Calculated properties

HSE06 gives wurtzite Al0.75Sc0.25N with As on 2.08% of the anion sites (stress-free, one quasi-random Al36Sc12N47As cell, single domain) (remark: the same calculation in r2SCAN+rVV10 missed its lab check) a piezoelectric coefficient d$_{33}$ of 13.6 pm/V, a piezoelectric coefficient d$_{31}$ of -5.0 pm/V, a piezoelectric coefficient d$_{15}$ of -2.4 pm/V and a d33,f piezo coefficient of a clamped thin film (c-axis direction) of 8.66 pm/V.

r2SCAN+rVV10 predicts that wurtzite GaN with Sb on 4.17% of the cation sites (stress-free, one quasi-random Ga46Sb2N48 cell, single domain) (remark: this method missed its lab check; functionals disagree widely) has a piezoelectric coefficient d$_{33}$ of 1.4 pm/V and a d33,f piezo coefficient of a clamped thin film (c-axis direction) of 0.80 pm/V.

r²SCAN gives wurtzite-phase Al$_{0.67}$Sc$_{0.33}$N in which phosphorus occupies 8.33% of the anion positions (σ = 0, monodomain, single SQS configuration, Al$_{32}$Sc$_{16}$P$_{4}$N$_{44}$) (remark: the same calculation in r2SCAN+rVV10 missed its lab check) a piezoelectric coefficient d$_{33}$ of 11.4 pm/V, a piezoelectric coefficient d$_{31}$ of -4.3 pm/V, a piezoelectric coefficient d$_{15}$ of -2.4 pm/V and a d33,f piezo coefficient of a clamped thin film (c-axis direction) of 7.45 pm/V.

r²SCAN gives ferroelectric orthorhombic (Pca2_1) Hf$_{0.5}$Zr$_{0.5}$O$_{2}$ with 1.56% uncompensated oxygen vacancies (per O site) (unstressed, one Hf$_{16}$Zr$_{16}$O$_{63}$ special quasi-random structure, single-domain, long axis labelled 1, positive 3 along the polarization relative to the fluorite parent phase) (remark: not checked against measurements) a piezoelectric coefficient d$_{33}$ of -2.4 pm/V, a piezoelectric coefficient d$_{31}$ of -3.2 pm/V, a piezoelectric coefficient d$_{32}$ of -2.2 pm/V, a piezoelectric coefficient d$_{15}$ of -3.0 pm/V, a piezoelectric coefficient d$_{24}$ of 7.4 pm/V and a d33,f piezo coefficient of a clamped thin film (c-axis direction) of -4.04 pm/V.

HSE06 predicts that wurtzite GaN with Sr on 25% of the cation sites and Zr on 25% of the cation sites (stress-free, one quasi-random Ga24Sr12Zr12N48 cell, single domain) (remark: the same calculation in r2SCAN+rVV10 missed its lab check) has a piezoelectric coefficient d$_{33}$ of 20.2 pm/V, a piezoelectric coefficient d$_{31}$ of -7.3 pm/V, a piezoelectric coefficient d$_{15}$ of -4.4 pm/V and a d33,f piezo coefficient of a clamped thin film (c-axis direction) of 11.57 pm/V.

r2SCAN+rVV10 gives polar orthorhombic (space group No. 29) HfO$_{2}$ co-substituted with La (3.12% of cation sites) and Gd (3.12% of cation sites) plus compensating O-site vacancies (1.56% of O sites) (unstressed, one Hf$_{30}$LaGdO$_{63}$ special quasi-random structure, single-domain, long axis labelled 1, positive 3 along the polarization relative to the fluorite parent phase) (remark: not checked against measurements) a piezoelectric coefficient d$_{33}$ of -2.6 pm/V, a piezoelectric coefficient d$_{31}$ of -2.0 pm/V, a piezoelectric coefficient d$_{32}$ of -2.6 pm/V, a piezoelectric coefficient d$_{15}$ of -2.4 pm/V, a piezoelectric coefficient d$_{24}$ of 6.3 pm/V and a d33,f piezo coefficient of a clamped thin film (c-axis direction) of -4.06 pm/V.

HSE06 predicts that polar orthorhombic (space group No. 29) ZrO$_{2}$ co-substituted with Gd (3.12% of cation sites) and Sc (3.12% of cation sites) plus compensating O-site vacancies (1.56% of O sites) (unstressed, one Zr$_{30}$GdScO$_{63}$ special quasi-random structure, single-domain, long axis labelled 1, positive 3 along the polarization relative to the fluorite parent phase) (remark: not checked against measurements) has a piezoelectric coefficient d$_{33}$ of -1.4 pm/V, a piezoelectric coefficient d$_{31}$ of -3.7 pm/V, a piezoelectric coefficient d$_{32}$ of -2.3 pm/V, a piezoelectric coefficient d$_{15}$ of -3.7 pm/V, a piezoelectric coefficient d$_{24}$ of 7.9 pm/V and a d33,f piezo coefficient of a clamped thin film (c-axis direction) of -3.12 pm/V.

PBEsol gives wurtzite AlN with Ca on 25% of the cation sites and Ge on 25% of the cation sites (stress-free, one quasi-random Al24Ca12Ge12N48 cell, single domain) (remark: the same calculation in r2SCAN+rVV10 missed its lab check) a piezoelectric coefficient d$_{33}$ of 9.7 pm/V, a piezoelectric coefficient d$_{31}$ of -4.3 pm/V, a piezoelectric coefficient d$_{15}$ of -4.3 pm/V and a d33,f piezo coefficient of a clamped thin film (c-axis direction) of 6.07 pm/V.

PBEsol gives ZrO$_{2}$:(Nb,N) in the polar Pca2₁ phase, 3.12% cation-site Nb and 1.56% anion-site N (unstressed, one Zr$_{31}$NbO$_{63}$N special quasi-random structure, single-domain, long axis labelled 1, positive 3 along the polarization relative to the fluorite parent phase) (remark: not checked against measurements) a piezoelectric coefficient d$_{33}$ of -2.2 pm/V, a piezoelectric coefficient d$_{31}$ of -2.8 pm/V, a piezoelectric coefficient d$_{32}$ of -3.2 pm/V, a piezoelectric coefficient d$_{15}$ of -3.6 pm/V, a piezoelectric coefficient d$_{24}$ of 10.1 pm/V and a d33,f piezo coefficient of a clamped thin film (c-axis direction) of -4.19 pm/V.

HSE06 gives scandium-doped wurtzite AlN, 50% of cation sites, column-ordered along the c direction (Al$_{24}$Sc$_{24}$N$_{48}$ supercell, zero stress, monodomain) (remark: uncertain, as one strain is very soft; functionals disagree widely) a piezoelectric coefficient d$_{33}$ of 85.4 pm/V.

PBEsol predicts that polar o-HfO$_{2}$ with 6.25% of the cations replaced by Sc and 1.56% of the O sites left vacant as compensation (unstressed, one Hf$_{30}$Sc$_{2}$O$_{63}$ special quasi-random structure, single-domain, long axis labelled 1, positive 3 along the polarization relative to the fluorite parent phase) (remark: not checked against measurements) has a piezoelectric coefficient d$_{33}$ of -1.8 pm/V, a piezoelectric coefficient d$_{31}$ of -2.3 pm/V, a piezoelectric coefficient d$_{32}$ of -1.9 pm/V, a piezoelectric coefficient d$_{15}$ of -2.3 pm/V, a piezoelectric coefficient d$_{24}$ of 7.7 pm/V and a d33,f piezo coefficient of a clamped thin film (c-axis direction) of -3.10 pm/V.

PBEsol predicts that wurtzite GaN with Sc on 50% of the cation sites, with the dopants filling adjacent basal planes in turn (stress-free, Ga24Sc24N48 cell, single domain) (remark: the same calculation in r2SCAN+rVV10 missed its lab check) has a piezoelectric coefficient d$_{33}$ of 9.4 pm/V, a piezoelectric coefficient d$_{31}$ of -4.0 pm/V, a piezoelectric coefficient d$_{15}$ of -5.5 pm/V and a d33,f piezo coefficient of a clamped thin film (c-axis direction) of 5.34 pm/V.

LDA gives polar orthorhombic (space group No. 29) Hf$_{0.5}$Zr$_{0.5}$O$_{2}$ co-substituted with Gd (6.25% of cation sites) and Ga (6.25% of cation sites) plus compensating O-site vacancies (3.12% of O sites) (unstressed, one Hf$_{14}$Zr$_{14}$Gd$_{2}$Ga$_{2}$O$_{62}$ special quasi-random structure, single-domain, long axis labelled 1, positive 3 along the polarization relative to the fluorite parent phase) (remark: not checked against measurements) a piezoelectric coefficient d$_{33}$ of -3.9 pm/V, a piezoelectric coefficient d$_{31}$ of 2.2 pm/V, a piezoelectric coefficient d$_{32}$ of -2.5 pm/V, a piezoelectric coefficient d$_{15}$ of 1.0 pm/V, a piezoelectric coefficient d$_{24}$ of 11.2 pm/V and a d33,f piezo coefficient of a clamped thin film (c-axis direction) of -3.96 pm/V.

r2SCAN+rVV10 predicts that polar orthorhombic (space group No. 29) HfO$_{2}$ co-substituted with La (6.25% of cation sites) and Si (3.12% of cation sites) plus compensating O-site vacancies (1.56% of O sites) (unstressed, one Hf$_{29}$La$_{2}$SiO$_{63}$ special quasi-random structure, single-domain, long axis labelled 1, positive 3 along the polarization relative to the fluorite parent phase) (remark: not checked against measurements; a more distorted form of the stress-free polar phase is lower) has a piezoelectric coefficient d$_{33}$ of -2.0 pm/V, a piezoelectric coefficient d$_{31}$ of -2.3 pm/V, a piezoelectric coefficient d$_{32}$ of -1.6 pm/V, a piezoelectric coefficient d$_{15}$ of -1.3 pm/V, a piezoelectric coefficient d$_{24}$ of 8.6 pm/V and a d33,f piezo coefficient of a clamped thin film (c-axis direction) of -3.29 pm/V.

r²SCAN gives polar o-Hf$_{0.5}$Zr$_{0.5}$O$_{2}$ with 9.38% of the cations replaced by Pb and 4.69% of the O sites left vacant as compensation (unstressed, one Zr$_{15}$Hf$_{14}$Pb$_{3}$O$_{61}$ special quasi-random structure, single-domain, long axis labelled 1, positive 3 along the polarization relative to the fluorite parent phase) (remark: not checked against measurements) a piezoelectric coefficient d$_{33}$ of -2.4 pm/V, a piezoelectric coefficient d$_{31}$ of -3.7 pm/V, a piezoelectric coefficient d$_{32}$ of -6.4 pm/V, a piezoelectric coefficient d$_{15}$ of -6.4 pm/V, a piezoelectric coefficient d$_{24}$ of 7.5 pm/V and a d33,f piezo coefficient of a clamped thin film (c-axis direction) of -5.22 pm/V.

LDA predicts that wurtzite Al$_{0.83}$Sc$_{0.17}$N doped with 4.17% In on the cation sites (σ = 0, monodomain, single SQS configuration, Al$_{38}$Sc$_{8}$In$_{2}$N$_{48}$) (remark: the same calculation in r2SCAN+rVV10 missed its lab check) has a piezoelectric coefficient d$_{33}$ of 11.6 pm/V, a piezoelectric coefficient d$_{31}$ of -4.6 pm/V, a piezoelectric coefficient d$_{15}$ of -3.4 pm/V and a d33,f piezo coefficient of a clamped thin film (c-axis direction) of 7.29 pm/V.

r²SCAN gives wurtzite AlN with P on 4.17% of the anion sites (stress-free, Al48P2N46 cell, single domain) (remark: the same calculation in r2SCAN+rVV10 missed its lab check) a piezoelectric coefficient d$_{33}$ of 5.0 pm/V, a piezoelectric coefficient d$_{31}$ of -2.0 pm/V, a piezoelectric coefficient d$_{15}$ of -2.4 pm/V and a d33,f piezo coefficient of a clamped thin film (c-axis direction) of 3.97 pm/V.

PBEsol gives polar orthorhombic (Pca21) Hf0.5Zr0.5O2 with Ga on 9.38% of the cation sites and V on 9.38% of the cation sites (stress-free, one quasi-random Hf13Zr13Ga3V3O64 cell, single domain, axis 1 the long one and 3 along the polarization as counted from fluorite) (remark: not checked against measurements) a piezoelectric coefficient d$_{33}$ of -0.5 pm/V, a piezoelectric coefficient d$_{31}$ of -11.4 pm/V, a piezoelectric coefficient d$_{32}$ of -2.0 pm/V, a piezoelectric coefficient d$_{15}$ of -14.2 pm/V, a piezoelectric coefficient d$_{24}$ of 8.5 pm/V and a d33,f piezo coefficient of a clamped thin film (c-axis direction) of -3.72 pm/V.

r2SCAN+rVV10 gives ZrO$_{2}$:Sr (Pca2₁, Sr on 6.25% of cation sites, 3.12% of O sites vacant for charge balance), dopants filling adjacent (010) cation planes in turn (fully relaxed Zr$_{30}$Sr$_{2}$O$_{62}$ supercell, single-domain, x_1 along the long axis and x_3 along P, with P referenced to fluorite) (remark: not checked against measurements) a piezoelectric coefficient d$_{33}$ of -1.5 pm/V, a piezoelectric coefficient d$_{31}$ of -2.6 pm/V, a piezoelectric coefficient d$_{32}$ of -3.1 pm/V, a piezoelectric coefficient d$_{15}$ of -5.9 pm/V, a piezoelectric coefficient d$_{24}$ of 6.8 pm/V and a d33,f piezo coefficient of a clamped thin film (c-axis direction) of -3.28 pm/V.

r2SCAN+rVV10 predicts that polar orthorhombic (space group No. 29) Hf$_{0.5}$Zr$_{0.5}$O$_{2}$ co-substituted with Y (12.5% of cation sites) and Ti (6.25% of cation sites) plus compensating O-site vacancies (3.12% of O sites) (unstressed, one Hf$_{13}$Zr$_{13}$Y$_{4}$Ti$_{2}$O$_{62}$ special quasi-random structure, single-domain, long axis labelled 1, positive 3 along the polarization relative to the fluorite parent phase) (remark: not checked against measurements) has a piezoelectric coefficient d$_{33}$ of -1.1 pm/V, a piezoelectric coefficient d$_{31}$ of -1.1 pm/V, a piezoelectric coefficient d$_{32}$ of -1.0 pm/V, a piezoelectric coefficient d$_{15}$ of -0.4 pm/V, a piezoelectric coefficient d$_{24}$ of 10.4 pm/V and a d33,f piezo coefficient of a clamped thin film (c-axis direction) of -1.75 pm/V.

HSE06 predicts that wurtzite AlN doped with 16.7% In on the cation sites (σ = 0, monodomain, single SQS configuration, Al$_{40}$In$_{8}$N$_{48}$) (remark: the same calculation in r2SCAN+rVV10 missed its lab check) has a piezoelectric coefficient d$_{33}$ of 5.1 pm/V, a piezoelectric coefficient d$_{31}$ of -2.3 pm/V, a piezoelectric coefficient d$_{15}$ of -3.4 pm/V and a d33,f piezo coefficient of a clamped thin film (c-axis direction) of 3.79 pm/V.

HSE06 predicts that wurtzite ZnO co-doped with Li (8.33% of cation sites) and In (8.33% of cation sites) (σ = 0, monodomain, single SQS configuration, Zn$_{40}$Li$_{4}$In$_{4}$O$_{48}$) (remark: the same calculation in r2SCAN+rVV10 missed its lab check) has a piezoelectric coefficient d$_{33}$ of 13.1 pm/V, a piezoelectric coefficient d$_{31}$ of -5.9 pm/V, a piezoelectric coefficient d$_{15}$ of -10.5 pm/V and a d33,f piezo coefficient of a clamped thin film (c-axis direction) of 6.77 pm/V.

LDA gives polar o-Hf$_{0.5}$Zr$_{0.5}$O$_{2}$ co-doped on the cation sublattice with Y (12.5%) and Ta (12.5%) (unstressed, one Hf$_{12}$Zr$_{12}$Y$_{4}$Ta$_{4}$O$_{64}$ special quasi-random structure, single-domain, long axis labelled 1, positive 3 along the polarization relative to the fluorite parent phase) (remark: not checked against measurements) a piezoelectric coefficient d$_{33}$ of -3.4 pm/V, a piezoelectric coefficient d$_{31}$ of -1.6 pm/V, a piezoelectric coefficient d$_{32}$ of -2.1 pm/V, a piezoelectric coefficient d$_{15}$ of -1.9 pm/V, a piezoelectric coefficient d$_{24}$ of 8.8 pm/V and a d33,f piezo coefficient of a clamped thin film (c-axis direction) of -4.72 pm/V.

r²SCAN predicts that polar orthorhombic (Pca21) HfO2 with Ti on 9.38% of the cation sites (stress-free, one quasi-random Hf29Ti3O64 cell, single domain, axis 1 the long one and 3 along the polarization as counted from fluorite) (remark: not checked against measurements) has a piezoelectric coefficient d$_{33}$ of -3.1 pm/V, a piezoelectric coefficient d$_{31}$ of -13.2 pm/V, a piezoelectric coefficient d$_{32}$ of -2.3 pm/V, a piezoelectric coefficient d$_{15}$ of -8.6 pm/V, a piezoelectric coefficient d$_{24}$ of 4.9 pm/V and a d33,f piezo coefficient of a clamped thin film (c-axis direction) of -5.58 pm/V.